Computed values

[GGA-PBEsol] V7Rh (space group I4/mmm): electronic density of states near the Fermi level (within about 0.2 eV) = 0.845 states/eV per atom
[revTPSS] intermetallic Pt5NiZn4 (space group P4/mmm): electronic density of states near the Fermi level (within about 0.2 eV) = 0.508 states/eV per atom, spin polarization near the Fermi level = -37.71 %, largest on-site spin moment = 0.778 μ_B
[GGA-PBEsol] intermetallic Mo5Ni2 (space group C2/m), external pressure of 3 GPa: electronic density of states near the Fermi level (within about 0.2 eV) = 0.818 states/eV per atom
[mBEEF] Ge3Hf2Pd2Si (space group Amm2): electronic density of states near the Fermi level (within about 0.2 eV) = 0.262 states/eV per atom
[DFT-LDA] magnesium aluminum silicide (Mg2AlSi2) (space group Immm), ε_[010] = -0.8%, uniaxial: electronic density of states near the Fermi level (within about 0.2 eV) = 0.318 states/eV per atom, strain energy = 0.692 meV atom⁻¹, uniaxial stress (+ tensile, − compressive) = -1.543 GPa
[GGA-PBEsol] strontium calcium niobium oxide (SrCaNb2O6) (space group I-42m): electronic density of states near the Fermi level (within about 0.2 eV) = 0.278 states/eV per atom
[r²SCAN] intermetallic Ta4VMn5 (space group P4/mmm), +1% isotropic strain within the (001) plane: electronic density of states near the Fermi level (within about 0.2 eV) = 0.253 states/eV per atom, strain energy = 4.669 meV atom⁻¹, average in-plane stress (tensile positive) = 5.370 GPa
[r²SCAN] intermetallic Hf5TiRh4 (space group P4/mmm): electronic density of states near the Fermi level (within about 0.2 eV) = 0.767 states/eV per atom
[r²SCAN] yttrium oxide (Y2O) (space group P-3m1), lattice fixed to that of Sc2O: electronic density of states near the Fermi level (within about 0.2 eV) = 0.789 states/eV per atom, average Fermi velocity = 2.577 10⁵ m/s, Voigt–Reuss–Hill shear modulus = 32.37 GPa, VRH Young's modulus = 91.76 GPa, elastic tensor component C11 = 304.8 GPa, elastic tensor component C12 = 107.9 GPa
[GGA-PBEsol] intermetallic Ir5Ga3 (space group Cmmm): electronic density of states near the Fermi level (within about 0.2 eV) = 0.756 states/eV per atom
[r2SCAN-L] intermetallic Ti8V (space group I4/mmm): electronic density of states near the Fermi level (within about 0.2 eV) = 2.058 states/eV per atom
[r²SCAN] intermetallic MnFe4PdCo2 (space group Pmmm): electronic density of states near the Fermi level (within about 0.2 eV) = 0.565 states/eV per atom, spin polarization near the Fermi level = -51.28 %, largest on-site spin moment = 3.053 μ_B